Computed values

Within r²SCAN, delafossite CoPtO₂ (remark: not checked against measurements) is found to have a spin-summed Fermi surface area of 13.8 Å⁻², a Fermi velocity averaged over the Fermi surface of 10.5 ×10⁵ m/s and a N(E_F) of 0.0855 states/(eV atom).